Computed values

AM05 predicts that Li3AlCu12 (Im-3m) (remark: doubtful: it includes the strain energy of another functional's geometry) has an energy of formation of 0.0 eV per atom. SevenNet-0 (machine-learned potential) gives Ca6SSe3Te2 (C2/m) an energy of formation of -1.9 eV per atom. DFT-PBEsol gives NiCu3 (P4/mmm) an energy of formation of 0.0 eV per atom. DFT-HSE06 predicts that Hf3TiN (Amm2) (remark: doubtful: it includes the strain energy of another functional's geometry) has an energy of formation of -0.8 eV per atom. SevenNet-0 (machine-learned potential) gives Ca8SnPbO10 (P4) an energy of formation of -2.6 eV per atom. r2SCAN+rVV10 predicts that Au4Ag3Cd2 (C2/m) (remark: doubtful: it includes the strain energy of another functional's geometry) has an energy of formation of -0.1 eV per atom. vdW-DF-cx predicts that Sr6Sn2O (P-3m1) (remark: doubtful: it includes the strain energy of another functional's geometry) has an energy of formation of -1.1 eV per atom. r2SCAN+rVV10 predicts that Ti6Cu4In5Pb (Amm2) has an energy of formation of -0.2 eV per atom. DFT-PBEsol predicts that Hf3ZrTi4Pd4 (I4mm) has an energy of formation of -0.5 eV per atom. SCAN+rVV10 gives InGaGe2Te6 (P312) an energy of formation of -0.1 eV per atom. MACE-MPA-0 (machine-learned potential) gives Te2SeSO8 (Cm) an energy of formation of -1.2 eV per atom. DFT-r2SCAN predicts that CdHgZnS3 (P21) has an energy of formation of -0.7 eV per atom. DFT-PBEsol predicts that PbCd2SeTe2 (Cm) has an energy of formation of -0.3 eV per atom. optPBE-vdW gives Pd3Ag2Sn (P2/m) (remark: doubtful: it includes the strain energy of another functional's geometry) an energy of formation of -0.3 eV per atom. DFT-PBEsol gives Sr2Pd4CuGa3 (P-4m2) an energy of formation of -0.6 eV per atom. DFT (LDA) predicts that BiSbIn2O6 (R3) (remark: doubtful: it includes the strain energy of another functional's geometry) has an energy of formation of -1.7 eV per atom. GAM gives Sc4Li2AlGa3 (Amm2) (remark: doubtful: it relaxed to a cell whose proportions differ from the given one's by over 8%) an energy of formation of -0.2 eV per atom. DFT-PBEsol gives LaScAl2 (P4/mmm) an energy of formation of -0.4 eV per atom. DFT-r2SCAN gives CdIn2SnAs3P (Cm) an energy of formation of -0.3 eV per atom. SOGGA predicts that FeCuSb2Te2 (Pmc21) (remark: not the ground state) has an energy of formation of 0.2 eV per atom. DFT-HSE06 gives NaLiRu2O6 (C2) (remark: doubtful: it includes the strain energy of another functional's geometry) an energy of formation of -1.1 eV per atom. DFT-r2SCAN predicts that Ba4HfSn3O12 (R-3m) has an energy of formation of -2.8 eV per atom. AM05 gives RuCo2Ni3Al6 (P2/m) (remark: doubtful: it includes the strain energy of another functional's geometry) an energy of formation of -0.7 eV per atom. DFT-HSE06 gives Co4Pt5Zn (P4/mmm) (remark: doubtful: the cell isn't fully relaxed) an energy of formation of -0.5 eV per atom. rev-vdW-DF2 gives a sheet of WMo2S4Te2 (Cm) (1 layer) (remark: doubtful: it includes the strain energy of another functional's geometry) an energy of formation of -0.6 eV per atom. DFT-r2SCAN gives CaPtSi (P213) an energy of formation of -1.1 eV per atom. DFT-PBEsol predicts that Mg6STe4Se (C2) has an energy of formation of -1.0 eV per atom. r2SCAN-L predicts that Sc3Pd2Zn (P4/mmm) (remark: doubtful: it includes the strain energy of another functional's geometry) has an energy of formation of -0.7 eV per atom. DFT-HSE06 predicts that ZrVSb (I4/mmm) (remark: doubtful: it includes the strain energy of another functional's geometry) has an energy of formation of -0.6 eV per atom. PBEsol+D3(BJ) predicts that SrAu2SnS4 (I222) (remark: doubtful: it includes the strain energy of another functional's geometry) has an energy of formation of -0.7 eV per atom. SevenNet-l3i5 (machine-learned potential) predicts that AgAu3Al4O8 (Imm2) has an energy of formation of -1.9 eV per atom. SevenNet-l3i5 (machine-learned potential) predicts that KAuTe (P63/mmc) has an energy of formation of -0.7 eV per atom.